When the point defect V_{S} (q = 0) (site 2 of 3) in ordered Hg0.5Zn0.5S0.75Se0.25 in No. 6 (32-atom cell, from the pure elements) is calculated with GGA-PBEsol, the energy of formation is 2.17 eV.